According to DFT (r2SCAN), a (10-10) slab of hexagonal FeB4 (iron tetraboride) (space group P63/mmc, hexagonal) (t_film = 9.9 Å) has an average nearest-neighbor distance of 1.760 angstrom, a z_max − z_min of the slab's atomic positions of 8.255 angstrom and a minimum distance between any two atoms of 1.669 angstrom.
According to DFT (r2SCAN), a (1 0 1) slab of tetragonal Sc5CoAg4 (space group P4/mmm, tetragonal) (t_film = 9.6 Å) has an average nearest-neighbor distance of 2.786 angstrom, a z_max − z_min of the slab's atomic positions of 9.465 angstrom and a minimum distance between any two atoms of 2.474 angstrom.
At the hybrid DFT (HSE06) level, a (1 1 0) slab of tetragonal Ga2SiSe (space group I-42d, tetragonal) (t_film = 4.0 Å) shows an average nearest-neighbor distance of 2.384 angstrom, a z_max − z_min of the slab's atomic positions of 2.917 angstrom and a minimum distance between any two atoms of 2.370 angstrom.
According to DFT (PBEsol), a (1 0 0) slab of CaBe2Ge2-type ThCo2P2 (t_film = 4.0 Å) has an average nearest-neighbor distance of 2.270 angstrom, a z_max − z_min of the slab's atomic positions of 2.919 angstrom and a minimum distance between any two atoms of 2.199 angstrom.